First-principles data

Within transition-state theory on r2SCAN+rVV10, the reaction In-O + H2O → In-OH + H-O of one molecule with one In-O bond in a-InGaZnO₄ (one 2.13 Å bond, chosen for its low-lying saddle point, between the attacked In (bonded to 5 O) and the leaving O (bonded to 1 Ga and 2 In, at 94° and 120° to the bond)) (remark: not checked against measurements; a learned potential made the glass; other bonds change too; the search is unsure in glasses with a metal; includes the molecule's move from another atom, where it may react more easily; the attacked bond doesn't fully break; no tunnelling or back reaction) is found to have a log10 of the rate constant in s⁻¹ from the pre-reaction complex at 400 °C of 7.9 and a log10 of the rate constant in s⁻¹ from the pre-reaction complex at 900 °C of 10.2.

Within PBEsol at r2SCAN's lattice, B_{Si}–P_{Si} in beta-Si₃N₄ (charge 0, C1 symmetry, local vibrational mode: the 2nd highest of 6, mostly of atoms other than the defect's P and B, in a phonon gap) (remark: its lab check passed, but had no case like this) is found to have a mode frequency (harmonic) of 817 cm^-1.

Within r2SCAN ΔSCF on r2SCAN+rVV10 geometries, a C atom (in C9H24NO3Si, which has no bond to the surface; bonded to 2 H, O and C; 3.9 Å above the adsorbate-free surface's top heavy atom) of reacted (3-aminopropyl)triethoxysilane (turned into C9H24NO3Si (with H from the slab, with no bond to the surface)) on Ru(0001), with a full layer of H in fcc hollows (coverage 0.63 per nm²) (remark: not checked against measurements; other products may be lower; the hole is probably overscreened in this small cell) is found to have a core-level C 1s binding-energy shift (relative to C bonded to 2 H, O and C in gaseous APTES, after adding the adsorbate-free surface's work function) of -0.30 eV and a final-state (screening) part of the C 1s shift (relative to C bonded to 2 H, O and C in gaseous APTES, after adding the adsorbate-free surface's work function) of -1.45 eV.

Within PBEsol on r2SCAN geometries, O interstitial at the (112) CTB in Mo [Im3̄m] (remark: not checked against measurements; the reference site may not be converged; may not be converged with the cell's size) is found to have a segregation energy at the lowest-energy site in the fault (negative = bound) of -1.483 eV.

An O atom (in C2H7O2Si; bonded to H and O; accepting an H bond from O, donating an H bond to O) of the adsorbed product of the step O-SiMe2(NMe2)* + H2O2 → O-SiMe2(OOH)* + HNMe2 (earlier: SiMe2(NMe2)2 binds at O-H and loses NMe2 as HNMe2) on hydroxylated α-cristobalite SiO₂(101) (single silanols, 4.9 OH/nm²) (surface coverage 0.61 nm⁻²) was studied in r2SCAN ΔSCF on r2SCAN+rVV10 geometries (remark: not checked against measurements; the product may have lower forms; less sure, as electrons probably drifted into a level that the hole pulls down), where its shift in oxygen 1s binding energy from that of oxygen bonded to hydrogen and oxygen in H₂O₂ vapor equals -1.59 eV and its final-state (screening) part of the O 1s shift (relative to O bonded to H and O in gaseous H2O2) equals -1.90 eV.

Measurements on Al (Fm-3m) find a mean surface energy of 0.98 J/m² (crystal-vapor). Within LDA on rescaled PBEsol geometries, the (331) surface of Al [Fm3̄m] (miscut from (111), without reconstruction) (remark: not checked against measurements) is found to have a surface energy γ of 1.13 J/m^2.

Rb₃Cu₈Se₆ [C2/m] (r2SCAN-relaxed structure, b < c < a) was studied in HSE06 hybrid DFT, where its ρλ product (constant mean free path, from the direction-averaged conductivity) equals 54.6 ×10⁻¹⁶ Ω m².

Si-terminated MnP-type NiSi(001) with 7.8 O atoms per nm², deposited at random and annealed (mean of 2 samples, cut with its top layer 0.59 Å above the next (Ni) layer, 103 Å² surface cell) was studied in r2SCAN meta-GGA (remark: the bare face reconstructs in this cell), where its average Ni-O bonding distance, added atoms to substrate atoms equals 2.03 Å and its average Si-O bonding distance, added atoms to substrate atoms equals 1.65 Å.

Within r2SCAN on r2SCAN+rVV10 geometries, the reaction Si-H + H2O → Si-OH + H2 of one molecule with one Si-H bond in a-SiC:H with 42 at.% H (modeled as Si₄₀C₄₄H₆₀) (averaged over 3 representative bonds) (remark: barely checked against measurements; the glass is a bond-switching model; probably about 0.2 eV too low, to judge by coupled cluster on molecules) is found to have an E(TS) − E(free molecule) − E(empty glass) of 2.24 eV and a transition-state energy above the molecule's lowest state beside the bond of 2.33 eV.

B_{C}–Oᵢ in 4H-SiC (4H polytype, charge +2, spin 1/2, on the quasi-cubic site of C, about Cs symmetry, nucleus: C with 4 Si at 1.84 to 1.90 Å, 2.81 Å from the atom with the most spin, mean of 2 alike) was studied in PBEsol on HSE06 geometries, where its ¹³C Fermi contact term a equals 7.45 MHz, its ¹³C anisotropic hyperfine parameter b (A∥ = a + 2b) equals 4.84 MHz and its spin-up minus spin-down electron count in the atom's Voronoi cell equals 0.044 electrons.

Within r2SCAN+rVV10, H2O adsorbed on a full inhibitor layer of (dimethylamino)trimethylsilane (bound by SiMe3(NMe2) + H* → SiC3H9* + C2H7N; 2.8 per nm²) on OH-covered Cu₂O(100) (5.6 bridging OH per nm²), a model for native Cu oxide (simulation cell cross-section 1.43 nm²) is found to have a Δμ per cell on adsorption (positive for positive end outward) of 0.09 e Å, a ZPE correction to E_ads of 0.11 eV and a molar entropy of adsorption (harmonic) at 250 °C and 1 bar of -151 J/(mol K).

A Pt_{Si} center in diamond cubic Si [Fd3̄m] (N↑ − N↓ equivalent to 0 μB at q = +2 and 1 μB at q = +1) was studied in HSE06 hybrid DFT (remark: such energies were too low in their lab check), where its Eem for electron capture at q = +2 (vertical, if radiative) equals 0.97 eV and its optical ionization energy (vertical) for hole detrapping from charge +2 equals 0.17 eV.

An Os_{Al} center in α-Al₂O₃ (N↑ − N↓ equivalent to 1 μB at q = -2 and 0 μB at q = -3) was studied in r2SCAN meta-GGA (remark: one charge is never the lowest (negative U); one vibration describes it poorly; such values missed their lab check), where its S (q = -2, from the q = -3 geometry) equals 62, its effective vibrational energy ħΩ of the charge -2 state along the -2/-3 configuration coordinate equals 38 meV and its effective vibrational energy ħΩ of the charge -3 state along the -2/-3 configuration coordinate equals 47 meV.

One N2 molecule in amorphous SiOCN with 11% H (modelled as Si40O40N18C10H14) (at one cell's lowest site, centred 2.97 Å from the nearest atom of the undisturbed glass, closest contact N to H 2.47 Å) was studied in rev-vdW-DF2 on r2SCAN+rVV10 geometries (remark: not checked against measurements; the glass is a bond-switching model; for the intact gas, which may also react with the glass), where its solution energy E_sol (gas-phase reference, negative = bound) equals -0.29 eV.

Within r2SCAN+rVV10, the reaction O-Hf(NEtMe)3* → O-HfH(NEtMe)2* + MeN=CHMe (β-hydride elimination; following O-H* + Hf(NEtMe)4 → O-Hf(NEtMe)3* + HNEtMe; the grafted Hf is bonded to two O of the surface) on m-HfO₂(1̄11) surface with mixed hydroxylation, 2.3 bridging and 2.3 terminal OH per nm² (periodic surface cell, 1.31 nm²) is found to have a transition-state interatomic distance of the Hf–H bond made in the reaction of 1.97 Å, a R(C-H) in the transition-state geometry, bond broken of 2.27 Å, a R(Hf-N) in the transition-state geometry, bond broken of 2.40 Å and a lower-bound estimate of the transition structure's imaginary frequency of 247 cm^-1.

monoclinic P21/c HfO₂ doped with 6.25% Ce on the cation sites (-1% biaxial strain relative to the polar phase's (111) plane, lowest-energy orientation for this phase, one Hf₃₀Ce₂O₆₄ SQS cell) was studied in HSE06 on r2SCAN+rVV10 geometries (remark: not checked against measurements; the monoclinic phase is strongly distorted), where its relative energy with respect to the ferroelectric Pca2_1 film equals -0.4 meV per formula unit.